crystal	space group	case	theory	remark	result
As vacancy near the heterointerface of In0.5Al0.5As grown pseudomorphically on In0.5Ga0.5As(001)	-	3.7 angstroms inside the In0.5Ga0.5As from interface 1, at a site with 2 Ga and 2 In bonds	HSE06	one site in one model; one charge is only metastable; the defect moves or rebonds away from this site; not converged with the cell's size; this method missed its lab check; includes rebonding	mass-weighted displacement ΔQ between the charge states (-1/-3) 12.7 amu^½ Å
A-La2O3	-	C_La, total spin moment of 1 μB in the -2 charge state and 2 μB in the -3 charge state, with a metastable structure in the -3 charge state	DD-r2SCAN	it has rearranged away from the named sites; one charge is never the lowest (negative U); the same atoms are lower as another defect	mass-weighted displacement ΔQ between the charge states (-2/-3) 4.79 amu^½ Å; largest displacement of an atom between the charge states (-2/-3) 0.71 Å
α-quartz GeO2	-	Al_Ge, total spin moment of 2 μB in the +1 charge state and 1 μB in the 0 charge state, with a metastable structure in the +1 charge state	HISS	-	mass-weighted displacement ΔQ between the charge states (+1/0) 4.23 amu^½ Å; largest displacement of an atom between the charge states (+1/0) 0.34 Å
sinoite (Si2N2O)	-	Ge_Si, spin-polarized, total moment 0 μB at charge state 0 and 1 μB at charge state -1	DD-r2SCAN	one charge is never the lowest (negative U)	mass-weighted displacement ΔQ between the charge states (0/-1) 3.83 amu^½ Å; largest displacement of an atom between the charge states (0/-1) 0.58 Å
zinc-blende ZnS	F-43m	vanadium (V, which isn't a vacancy) on Zn's site, net spin 2 μB at charge +1 and 3 μB at charge 0	r2SCAN	-	mass-weighted displacement ΔQ between the charge states (+1/0) 2.44 amu^½ Å; largest displacement of an atom between the charge states (+1/0) 0.23 Å
monoclinic HfO2	-	(Li_i + Sn_Hf) complex, total spin moment of 1 μB in the 0 charge state and 0 μB in the -1 charge state, with a metastable structure in the 0 charge state	HISS	one charge is never the lowest (negative U)	mass-weighted displacement ΔQ between the charge states (0/-1) 2.12 amu^½ Å; largest displacement of an atom between the charge states (0/-1) 0.21 Å
diamond cubic Si	Fd-3m	Ga on Si's site next to interstitial Fe, net spin 4 μB at charge +1 and 3 μB at charge 0	r2SCAN	-	mass-weighted displacement ΔQ between the charge states (+1/0) 1.34 amu^½ Å; largest displacement of an atom between the charge states (+1/0) 0.14 Å
Ga1 N1	-	(Sc_Ga + Li_Ga) complex, spin-polarized, total moment 3 μB at charge state +1 and 2 μB at charge state 0	HSE06	the same atoms are lower as another defect; the spin is unsure	mass-weighted displacement ΔQ between the charge states (+1/0) 1.81 amu^½ Å; largest displacement of an atom between the charge states (+1/0) 0.16 Å
monoclinic ZrO2	P21/c	N_i, total spin moment of 0 μB in the +5 charge state and 1 μB in the +4 charge state, with a metastable structure in the +5 charge state	r2SCAN	one charge is never the lowest (negative U); an unsure charge correction; one charge would lose its carrier to a band	mass-weighted displacement ΔQ between the charge states (+5/+4) 2.33 amu^½ Å; largest displacement of an atom between the charge states (+5/+4) 0.29 Å
β-Ga2O3	C2/m	Ir_Ga, 6-coordinate Ga site, mean Ga–O bond length 2.00 Å, spin-only moments 2 μB (charge +2) and 1 μB (charge +1)	DD-r2SCAN	-	mass-weighted displacement ΔQ between the charge states (+2/+1) 1.41 amu^½ Å; largest displacement of an atom between the charge states (+2/+1) 0.09 Å
beta-Si3N4	P63/m	C on Si's site, net spin 0 μB at charge -2 and 1 μB at charge -3	r2SCAN	one charge is never the lowest (negative U)	mass-weighted displacement ΔQ between the charge states (-2/-3) 5.34 amu^½ Å; largest displacement of an atom between the charge states (-2/-3) 0.90 Å
cubic diamond (C)	-	(Va_C + N_C) complex, spin-polarized, total moment 2 μB at charge state -1 and 1 μB at charge state -2	HISS	-	mass-weighted displacement ΔQ between the charge states (-1/-2) 0.36 amu^½ Å; largest displacement of an atom between the charge states (-1/-2) 0.04 Å
alpha-Al2O3	R-3c	As_Al, spin-polarized, total moment 1 μB at charge state -1 and 0 μB at charge state -2	HISS	-	mass-weighted displacement ΔQ between the charge states (-1/-2) 2.89 amu^½ Å; largest displacement of an atom between the charge states (-1/-2) 0.35 Å
cubic In2O3	-	(Va_In + Zn_In) complex, In sites: CN = 6 to O, d_avg = 2.18 Å, and CN = 6 to O, d_avg = 2.19 Å, M = 0 μB (q = -2), 1 μB (q = -3), metastable at q = -2	r2SCAN	one charge is never the lowest (negative U); the pair isn't bound at some charges	mass-weighted displacement ΔQ between the charge states (-2/-3) 7.06 amu^½ Å; largest displacement of an atom between the charge states (-2/-3) 1.24 Å
monoclinic Ga1 In1 O4 Zn1	P2/m	(F_i + F_O) complex, cation-ordered cell, O site with 2 Ga + 2 Zn neighbours and average bond length 1.99 Å, M = 1 μB at charge +1, M = 0 μB at charge 0	DD-r2SCAN	-	mass-weighted displacement ΔQ between the charge states (+1/0) 4.03 amu^½ Å; largest displacement of an atom between the charge states (+1/0) 0.42 Å
wurtzite BeO	-	Va_O, spin-polarized, total moment 1 μB at charge state +1 and 0 μB at charge state 0	r2SCAN	-	mass-weighted displacement ΔQ between the charge states (+1/0) 1.43 amu^½ Å; largest displacement of an atom between the charge states (+1/0) 0.27 Å